{"compound": "CaLa3C", "space_group": "P21/c", "method": "DFT (r2SCAN)", "cell volume per atom [Å³ per atom]": 33.5}
{"compound": "C5H12N8O8", "space_group": "I-4", "method": "r²SCAN+rVV10", "electron band mass [mₑ]": 3.60}
{"compound": "RbKVCl6", "space_group": "C2", "method": "r²SCAN+U+rVV10 shifted to the HSE06 gap", "refractive index n (λ → ∞)": 1.75, "ε∞": 3.07, "index of refraction at 589 nm": 1.84, "long-wavelength Δn": 0.033, "birefringence value (Δn) at λ = 589 nm": 0.056, "threshold energy for direct absorption of 1 per micrometer [eV]": 2.67}
{"compound": "Cs4K3NaBr8", "space_group": "R-3m", "method": "r²SCAN+rVV10", "valence-band separation Ev1 − Ev2 [eV]": 0.00}
{"compound": "Sc4Zn2Ga5", "space_group": "P2/m", "method": "DFT (r2SCAN)", "color coordinate L*": 75, "color coordinate a*": 1, "CIELAB b* (+ yellow, − blue)": -1, "chroma (C*ab)": 1}
{"compound": "C12H4N2S2", "space_group": "P-1", "method": "DFT (r2SCAN)", "r2SCAN band gap without spin-orbit coupling [eV]": 0.46}
{"compound": "HfNbNi2Si4", "space_group": "P4mm", "method": "DFT (r2SCAN)", "reflectivity at 450 nm [%]": 49, "reflectivity at 550 nm [%]": 52, "reflectivity at 633 nm [%]": 53, "reflectivity at 650 nm [%]": 53}
{"compound": "Sr2Ir3Al9", "space_group": "Cmcm", "method": "DFT (r2SCAN)", "modulus of elasticity in shear [GPa]": 72.9, "elastic modulus (E) [GPa]": 180, "negative ratio of transverse to axial strain": 0.23, "ρ [g/cm^3]": 6.67, "bulk modulus under hydrostatic loading [GPa]": 110, "universal anisotropy index A^U": 0.09}